Calculated properties

At the AM05 level, orthorhombic NiSi (No. 62) ([010] axis strained uniaxially by +1%) shows a density of states within about 0.2 eV of the Fermi level of 0.236 states/eV per atom, an energy relative to the unstrained cell of 0.365 meV/atom and a uniaxial stress, positive in tension of 0.732 GPa. According to DFT-LDA, bcc Sn (Im-3m) has a density of states within about 0.2 eV of the Fermi level of 0.571 states/eV per atom and a mean Fermi velocity of 14.83 10⁵ m/s.